According to r²SCAN, Zr2CoCuSn2 [P3m1] has a Co–Sn nearest-neighbor distance of 2.61 Å, a Cu–Sn nearest-neighbor distance of 2.61 Å, a Zr–Co nearest-neighbor distance of 2.68 Å and a Zr–Cu nearest-neighbor distance of 2.75 Å. According to r²SCAN, SrTaO2N [Cc] has a Ta–N nearest-neighbor distance of 1.90 Å, a Ta–O nearest-neighbor distance of 1.99 Å and a Sr–O nearest-neighbor distance of 2.57 Å.